compound, case, method, remark, nuclear quadrupole coupling constant C_Q of ¹⁷O [MHz]
glassy InGaZnO₄, "O atom (bonded to 1 In and 2 Ga; 2.52 Å from the defect) at an O vacancy holding one H (charge -1; as H on metal; the missing O was bonded to 3 In and 1 Ga; nearest metals Ga at 2.0 Å, Ga at 2.2 Å, In at 2.3 Å, In at 2.3 Å and In at 2.9 Å)", LAK on r2SCAN geometries, "such values missed their lab check; a learned potential made the glass; metals trap two of the electrons, and in HSE06 such forms are almost never as stable as charge +1; includes a lasting rearrangement of the glass", 6.25
amorphous In-Ga-Zn-O (In:Ga:Zn = 4:2:3), "O atom (bonded to 2 In and 1 Zn; to 2 In and 2 Zn without the defect; 2.73 Å from the defect) at an O vacancy (charge 0; the missing O was bonded to 3 In; nearest metals In at 1.5 Å, In at 2.1 Å, In at 2.5 Å, Zn at 2.8 Å and Zn at 3.3 Å)", LAK on r2SCAN geometries, such values missed their lab check; a learned potential made the glass, 3.33